Compound & Space group & System & Method & Remark & A$_{iso}$(²⁹Si) [MHz] & Anisotropic part b of the silicon-29 hyperfine interaction (where A∥ = a + 2b) [MHz] \\
\hline
Si & - & gallium-carbon pair (Ga$_{Si}$–C$_{i}$), charge 0, spin 1/2, about C2v symmetry, nucleus: Si with 4 Si at 2.35 to 2.36 Å, 8.95 Å from the atom with the most spin, mean of 4 alike & HSE & rough, as it's sensitive to the k-mesh; the isotropic part lacks core polarization & -4.39 & -0.22 \\
4H-SiC & - & silicon-hydrogen pair (Si$_{C}$–H$_{i}$), 4H polytype, charge 0, spin 1/2, on the hexagonal site of C, about Cs symmetry, nucleus: Si with 4 C at 1.87 to 1.89 Å, 6.48 Å from the atom with the most spin & HSE & this charge is never the stable one; the isotropic part lacks core polarization & -19.2 & -1.50 \\
Si$_2$N$_2$O & Cmc2$_1$, #36 & silicon vacancy, charge -1, spin 1/2, about C1 symmetry, nucleus: Si with 1 O at 1.63 Å and 3 N at 1.71 to 1.74 Å, 1.71 Å from the atom with the most spin, the lower in isotropic coupling's size of 2 such & HSE & this charge is never the stable one; the isotropic part lacks core polarization & 30.9 & -1.16 \\
β-Si$_3$N$_4$ & - & hydrogen interstitial, charge 0, spin 1/2, about C3h symmetry, nucleus: Si with 4 N at 1.73 to 1.74 Å, 3.96 Å from the atom with the most spin, mean of 6 alike & HSE & this charge is never the stable one; the isotropic part lacks core polarization & 0.44 & -0.21 \\